crystal & symmetry & system & method & remark & N(E) within ~0.2 eV of EF [states/eV per atom] \\
\hline
Y2RuNi & P4/mmm & (110) surface, 4.7 Å film & DFT (LDA) & doubtful & 0.807 \\